DFT results

zinc-blende GeSi (F-43m), interstitial As; DFT-r2SCAN; arsenic Bader net charge at a total defect charge of +1: -0.44 e; arsenic Bader net charge at a total defect charge of 0: -0.51 e; arsenic Bader net charge at a total defect charge of -1: -0.95 e
2H-tungsten(IV) sulfide (P6_3/mmc), substitutional arsenic on the tungsten site; r2SCAN+rVV10 (remark: this charge state isn't settled); arsenic Bader net charge at a total defect charge of -2: 0.79 e
rutile TiO2 (P42/mnm), As on O's site; DFT-r2SCAN (remark: this charge state isn't settled); arsenic Bader net charge at a total defect charge of +5: 1.80 e; arsenic Bader net charge at a total defect charge of -1: -0.59 e
silicon carbodiimide nitride (Aea2), arsenic at an interstitial site; DFT-r2SCAN; arsenic Bader net charge at a total defect charge of +3: 1.51 e; arsenic Bader net charge at a total defect charge of +2: 1.06 e; arsenic Bader net charge at a total defect charge of +1: 1.05 e; arsenic Bader net charge at a total defect charge of 0: 0.67 e; arsenic Bader net charge at a total defect charge of -1: 0.79 e; arsenic Bader net charge at a total defect charge of -2: 0.39 e
h-boron nitride (P6_3/mmc), arsenic at an interstitial site; r2SCAN+rVV10; arsenic Bader net charge at a total defect charge of +3: 1.45 e; arsenic Bader net charge at a total defect charge of +2: 0.95 e; arsenic Bader net charge at a total defect charge of +1: 0.49 e; arsenic Bader net charge at a total defect charge of 0: 0.12 e; arsenic Bader net charge at a total defect charge of -1: -0.19 e; arsenic Bader net charge at a total defect charge of -2: -0.49 e
gallium mononitride, arsenic at an interstitial site; DFT-r2SCAN; arsenic Bader net charge at a total defect charge of +3: 1.22 e; arsenic Bader net charge at a total defect charge of +1: 0.49 e; arsenic Bader net charge at a total defect charge of 0: 0.02 e; arsenic Bader net charge at a total defect charge of -1: -0.38 e
zincblende aluminum monophosphide, arsenic at an interstitial site; DFT-r2SCAN (remark: the guest may have taken a host atom's site); arsenic Bader net charge at a total defect charge of +3: 0.30 e
Cu2O (Pn-3m), As on O's site; DFT-r2SCAN (remark: this charge state isn't settled); arsenic Bader net charge at a total defect charge of +1: -0.25 e
magnesium monoxide, arsenic at an interstitial site; DFT-r2SCAN (remark: the guest may have taken a host atom's site; this charge state isn't settled); arsenic Bader net charge at a total defect charge of +5: 2.72 e; arsenic Bader net charge at a total defect charge of -3: -2.32 e
α-AlF3 (R-3c), As on F's site; DFT-r2SCAN; arsenic Bader net charge at a total defect charge of -2: -1.99 e
lead zirconate titanate 50/50 (R3m), arsenic at an interstitial site; DFT-r2SCAN (remark: the guest may have taken a host atom's site); arsenic Bader net charge at a total defect charge of -3: -1.06 e
Al7 Ga1 N8 (Cm), substitutional arsenic on the gallium site, chemically ordered alloy; DFT-r2SCAN; arsenic Bader net charge at a total defect charge of +2: 2.26 e; arsenic Bader net charge at a total defect charge of 0: 1.30 e; arsenic Bader net charge at a total defect charge of -1: 0.71 e; arsenic Bader net charge at a total defect charge of -2: 0.16 e
cubic diindium trioxide, arsenic at an interstitial site; DFT-r2SCAN; arsenic Bader net charge at a total defect charge of +5: 2.78 e; arsenic Bader net charge at a total defect charge of +3: 1.68 e
zinc monoselenide, substitutional arsenic on the selenium site; DFT-r2SCAN; arsenic Bader net charge at a total defect charge of -1: -0.83 e
IGZO (R3m), arsenic at an interstitial site; DFT-r2SCAN; arsenic Bader net charge at a total defect charge of +3: 1.72 e; arsenic Bader net charge at a total defect charge of +1: 0.76 e